DFT results

PBEsol on r²SCAN geometries gives H on O's site (1.9 Å into the amorphous HfO2 from the electrode's outer plane; nearest its centre are H at 0.0 Å, O at 1.0 Å and Pt at 2.1 Å) in a stack of pair of Pt(111) electrodes separated by amorphous HfO2 (remark: atoms' shifts narrowly missed their lab check; one small model of the interface; the stack has a lower, rebuilt form; includes a wider rearrangement of the stack; atoms move off their sites) an initial-state Pt 4f binding-energy shift caused by the defect (one atom 2.9 Å from the defect's centre, the lower in value of 2 sorts there) of -0.45 eV, an initial-state Pt 4f binding-energy shift caused by the defect (one atom 2.9 Å from the defect's centre, the higher in value of 2 sorts there) of 0.00 eV, an initial-state Hf 4f binding-energy shift caused by the defect (one atom 3.0 Å from the defect's centre) of 0.15 eV, an initial-state Pt 4f binding-energy shift caused by the defect (one atom 3.3 Å from the defect's centre) of -0.05 eV, an initial-state O 1s binding-energy shift caused by the defect (one atom 3.4 Å from the defect's centre) of -0.22 eV and an initial-state O 1s binding-energy shift caused by the defect (one atom 3.5 Å from the defect's centre) of -0.26 eV.